DFT results

[RPBE] manganese substituted for silicon at the (111) twin boundary in MnP-structured NiSi, 0.88 solute atoms per nm² (remark: not checked against measurements; the solute's site lies off the boundary plane): E_seg (best site, relative to the matching site in bulk NiSi, negative if bound) = -0.03 eV